| compound | symmetry | system | method | result |
|---|---|---|---|---|
| Ag1 Al4 La1 Mg1 | P4/mmm, #123 | in the LaAgMgIn$_{4}$ lattice | DFT (PBEsol) | minimum optical phonon frequency ω$_{min}$ at the Γ point (imaginary modes negative) 62.82 1/cm |
| Cd1 S2 Te3 Zn4 | R3m, #160 | +0.8% equibiaxial strain in (10$\bar{1}$0) | HSE06 hybrid DFT | perpendicular strain ε$_{⊥}$ along the (10$\bar{1}$0) normal -0.642 % |
| Br5 Cs2 I1 Ti1 | I4mm, #107 | - | HSE06 hybrid DFT | formation enthalpy -1.67 eV/atom |
| C5 Si4 Ti1 | R3m, #160 | - | GFN1-xTB (tight binding) | cell volume per atom 11.3 Å³ per atom |